Compound  Symmetry  Theory  Reflectance at 450 nm [%]  Reflectance at 550 nm [%]  Reflectance at 633 nm [%]  Reflectance at 650 nm [%]
La2Pt2Ag  #127  r2SCAN meta-GGA  44  40  47  50
Sc5HfIr6  #71  r2SCAN meta-GGA  32  47  58  60
MgZr6Zn23  #225  r2SCAN meta-GGA  49  52  55  55
Ni2AuSe3  #164  r2SCAN meta-GGA  56  58  60  60